Computed values

## amorphous In-Ga-Zn oxide (In:Ga:Zn = 4:1:1), O atom (neighbours In at 2.07 Å (which has 5 O), In at 2.10 Å (5 O), In at 2.12 Å (4 O), In at 2.53 Å (6 O); 2.79 Å from the defect) at an O vacancy holding two H (charge 0; as two H on metals; the missing O was bonded to 4 In; nearest metals In at 2.2 Å, In at 2.2 Å, In at 2.2 Å, In at 2.3 Å and In at 3.7 Å)
LAK on r²SCAN geometries results
remark: such values missed their lab check; a learned potential made the glass; includes a lasting rearrangement of the glass
¹⁷O quadrupolar coupling constant C_Q: 2.48 MHz
electric-field-gradient (EFG) asymmetry η: 0.62

## gaseous InI, name: indium monoiodide
B2GP-PLYP-D3(BJ)//ωB97X-D3(BJ) results
remark: not checked against measurements
vertical ionization energy: 8.69 eV
electron affinity (adiabatic): 0.62 eV